1. monoclinic hafnium dioxide (P2_1/c), N-Zr pair (N_i–Zr_Hf), charge +2, spin 1/2, about C1 symmetry, nucleus: Hf with 7 O at 2.03 to 2.43 Å, 3.28 Å from the atom with the most spin: DD-PBE0 on HSE06 geometries N↑ − N↓ in the atom's Voronoi cell 0.007 electrons
2. monoclinic ZrO2 (P21/c), Tc on Zr's site, charge +1, spin 1, about C1 symmetry, nucleus: Zr with 7 O at 2.04 to 2.28 Å, 3.43 Å from the atom with the most spin: PBEsol on HSE06 geometries N↑ − N↓ in the atom's Voronoi cell 0.007 electrons
3. magnesium monoxide (Fm-3m), Mg-site Mn (Mn_Mg), charge +1, spin 2, about D4h symmetry, nucleus: Mn with 6 O at 1.98 to 2.17 Å, part of the defect and with the most spin: r2SCAN on HSE06 geometries N↑ − N↓ in the atom's Voronoi cell 3.713 electrons
4. ordered Hf0.5Zr0.5O2 (Pc), F-F pair (F_O–F_O), polar orthorhombic phase, Hf and Zr in alternate (001) planes, charge -1, spin 1/2, on the O site with 1 Hf and 2 Zr at a mean 2.11 Å and the O site with 1 Hf and 2 Zr at a mean 2.11 Å, about C1 symmetry, nucleus: Zr with 5 O at 2.17 to 2.80 Å and 2 F at 2.20 to 2.32 Å, with the most spin: r2SCAN on HSE06 geometries (remark: this charge is never the stable one) N↑ − N↓ in the atom's Voronoi cell 0.425 electrons